Calculated properties

compound & symmetry & theory & c33 [GPa] & c44 [GPa] & c66 [GPa] \\
\hline
layered LiCoO2 & R-3m & BEEF-vdW & 223 & 55.1 & 123 \\